DFT results

At the PBE level, MgTi6Al (P-6m2) shows a cell volume per atom of 17.3 Å³ per atom.

At the r2SCAN level, BaBr4STl4 (I4/m) shows a cell volume per atom of 36.8 Å³ per atom.

At the r2SCAN+D4 level, N2O2S3 (C2/c) shows a cell volume per atom of 17.0 Å³ per atom.

According to r2SCAN, CsAgO2 (Cmcm) has a cell volume per atom of 24.2 Å³ per atom.